Compound	Symmetry	System	Theory	Remark	Result
wurtzite gallium mononitride	-	Pᵢ defect, neutral, 1 unpaired electron, 1e20 defects/cm³, averaged over directions	HSE06 (partly with r2SCAN force constants) + T-matrix and Boltzmann transport	the same calculation in r2SCAN missed its lab check; leaves out scattering by the defect's spin or reorientation; from a small supercell, whose images affect the defect strongly	phononic thermal conductivity kph at 200 K 148 W m-1 K-1; phononic thermal conductivity kph at 400 K 81.0 W m-1 K-1; phononic thermal conductivity kph at 600 K 58.8 W m-1 K-1
GaMe3 adsorbed on Ge(100)-(2×1), with one SH and one H on each dimer, and every SH on the same side of the row	-	coverage 0.78 per nm², reacted: split into GaC2H7S (with SH from the surface, unbound) and CH3 (on Ge), 1 Ga-C bond opened	ωB97M-V//r2SCAN+rVV10	not checked against measurements; other products may be lower	ΔE_ads, reactive, from the gas phase (exothermic < 0) -0.97 eV
amorphous-phase Y₂O₃	-	one triplet O2 molecule	rev-vdW-DF2 on r2SCAN+rVV10 geometries	not checked against measurements; a learned potential made the glass; the search can miss sites where the gas takes an electron or reacts; for the intact gas, which may also react with the glass; may be too low, as a cell with no path isn't counted; in some cells the gas reacts beyond the saddle, or the gas is partly an ion, which semilocal DFT favours, or some of the gas's spin passes to the glass, or a lower path may be missing, or counted from a lower form of the glass, or the top is approximate, as no saddle converged, or one of the path's saddles is unconfirmed, so the barrier may be too low, or the barrier is only a lower bound for its path	median diffusion barrier over 3 cells (highest point on the lowest-barrier path through the glass, relative to the lowest-energy site) 1.99 eV
bulk HfF4	C2/c	etch reaction HfF4(s) + 2 Htfac(g) → HfF2(tfac)2(g) + 2 HF(g) (tfac = trifluoroacetylacetonate)	RPBE//r2SCAN+rVV10	only r2SCAN+rVV10 has a lab check's verdict	overall energy of reaction per atom etched 0.80 eV